Calculated properties

Al(CH3)3 adsorbed on Al-terminated γ-TiAl(110) precovered with 17.5 Al per nm², slab area 1.37 × 10⁻¹⁴ cm² per cell
functional: rev-vdW-DF2
remark: an adsorbed state may be short-lived
net charge of the adsorbed species by Bader analysis: -0.25 e
adsorption-induced work function change: -0.12 eV
maximum harmonic vibrational wavenumber of the adsorbate: 3000 cm-1

amorphous In-Ga-Zn oxide (In:Ga:Zn = 5:1:3), In atom (bonded to 6 O; 2.50 Å from the defect) at interstitial H (charge +1; as a hydroxyl; nearest metals Zn at 2.4 Å, Ga at 2.4 Å, In at 2.4 Å, In at 2.5 Å and Zn at 2.6 Å)
functional: r2SCAN
remark: such values missed their lab check, which had only other elements; a learned potential made the glass
C_Q(¹¹⁵In): 135 MHz
electric-field-gradient (EFG) asymmetry η: 0.55

TaN in P-62m, Y diffusion via vacancies, substitutional on the Ta site, paired with V_Ta
functional: RPBE on r2SCAN geometries
remark: not checked against measurements; activation energies built on it missed their lab check
migration barrier within the (001) plane: 3.42 eV
E<sub>m</sub> (3D), upper bound: 3.72 eV
highest transition-state energy among the impurity hops, referenced to the ground-state impurity–vacancy complex: 1.77 eV

hexagonal La<sub>2</sub>O<sub>3</sub> in P-3m1, C replacing O, q = 0, S = 1, O site with 6 La neighbors at an average of 2.73 Å, approximate C2h symmetry
functional: DD-PBE0 on HSE06 geometries
remark: such values missed their lab check; not corrected for spin contamination; values under 150 MHz may be the supercell's
spin-spin contribution to the zero-field splitting D: 18210 MHz
spin-spin ZFS parameter abs(E<sub>SS</sub>): 51 MHz

IrO<sub>2</sub> in P4<sub>2</sub>/mnm, Au diffusion via vacancies, substitutional on the Ir site, paired with V_Ir
functional: optB86b-vdW on r2SCAN geometries
remark: not checked against measurements; a structure wasn't relaxed in its final electronic state
solute–vacancy binding enthalpy at 0 K (positive when the pair is bound): 0.10 eV

aqueous cleavage of the Si-O bond of SiF-O at a corner of the prism Si6O9, on the edge between its two triangles, whose other corners bear H (a cluster model of SiO2) by HF with H3O⁺, microsolvated by 3 additional H2O, c(preassociated etchant) = 1 mol/L, associative path
functional: r2SCAN-D4/SMD//B3LYP-D4
remark: this method missed its lab check
Gibbs free energy of the reactant complex relative to the separated reactants at 25 °C: 37.1 kJ mol⁻¹
Gibbs energy of activation for TS1 measured from the separated reactants (Si-F formation and H transfer, 25 °C): 55.2 kJ mol⁻¹
ΔG(separated reactants → intermediate adduct) at 25 °C: 46.4 kJ mol⁻¹
ΔG(separated reactants → TS2) for Si–O bond cleavage with transfer of hydrogen at 25 °C: 66.3 kJ mol⁻¹
relative free energy of the product complex (PC) at 25 °C, with the sum of the isolated reactants set to zero: 19.6 kJ mol⁻¹

reaction H<sub>2</sub>O* → OH* + H* on Ru(0001) precovered with 1.3 hfac per nm², 1.59 nm² cell, hfac: hexafluoroacetylacetonate
functional: rev-vdW-DF2
remark: the barrier may be too high, as the path starts above the reactants' lowest state
d(O–H) at the transition state for the bond being cleaved: 1.47 Å
imaginary frequency of the transition state (magnitude, rigid slab): 1155 cm-1
total net Bader charge of the adsorbed species in the TS geometry: -0.32 e
E<sub>ZPE</sub>(TS) − E<sub>ZPE</sub>(IS): -0.24 eV

clean Ge(001)-(2×1) surface, band of the umbrella of CH3 bonded to Si (one mode per cell) at the reacting site after the step SiH3CH3(g) → SiH2CH3* + H* (at the two atoms of one dimer (bare Ge and bare Ge)), computational cell 2.6 nm² in area
functional: PBEsol
remark: not checked against measurements; the product may have lower forms; rough, from few k-points
in-plane IR intensity per cell (x + y): 2.0 km/mol

the aqueous cleavage of the Ge-N bond of GeF3-NHGe(OH)3 (a cluster model of the oxidised surface of a nitride of Ge) by HF, 3 further explicit waters, etchant at 1 mol/L, associative path
functional: ωB97M-V/C-PCM//B3LYP-D4
remark: this method missed its lab check
Gibbs free energy of the reactant complex relative to the separated reactants at 25 °C: 24.6 kJ mol⁻¹
Gibbs energy of activation for TS1 measured from the separated reactants (Ge-O formation and H transfer, 25 °C): 28.0 kJ mol⁻¹
ΔG for forming the first intermediate, an adduct, from the separate reactants at 25 °C: 5.1 kJ mol⁻¹
second-intermediate free energy referenced to the free reactants (adduct, 25 °C): 29.0 kJ mol⁻¹
G<sub>rel</sub> of the 3rd intermediate (adduct, T = 25 °C, zero at isolated reactants): -8.4 kJ mol⁻¹
free energy of transition state TS4 relative to the separated reactants, Ge-F formation with transfer of one H, 25 °C: -2.1 kJ mol⁻¹

Ir(100) surface carrying 0.9 adsorbed nitrogen atoms per nm², with no termination before adsorption, periodic surface cell, 1.18 nm² in area
functional: r2SCAN+rVV10
Q<sub>Bader</sub> (mean) of added N bound to 4 Ir: -0.86 e
average N–Ir bond length of added N bonded to 4 Ir: 2.089 Å

GaSb (F-43m) with Mg on 3.12% of the Ga sites (5.5×10²⁰ cm⁻³), periodic array of neutral dopants, at the undoped r2SCAN+rVV10 lattice, no spin-orbit coupling
functional: LAK on r2SCAN geometries
remark: not checked against measurements
dopant scattering strength for holes 0.30 eV from the band edge at scattering vector 0.52 Å⁻¹, as rms matrix element times cell volume: 51 eV Å³

amorphous-phase Sc<sub>2</sub>O<sub>3</sub>, one Ne atom, at one cell's bottleneck, in a ring of 4 Sc and 4 O atoms, centred 1.54 Å from the nearest atom of the undisturbed glass, closest contact Ne to Sc 2.23 Å, at the transition state
functional: r2SCAN+rVV10
remark: a learned potential made the glass; bonds of the glass change
Bader charge on Ne: -0.08 e
largest single-atom displacement of the glass network: 1.33 Å
strain energy E<sub>strain</sub> of the host glass: 1.07 eV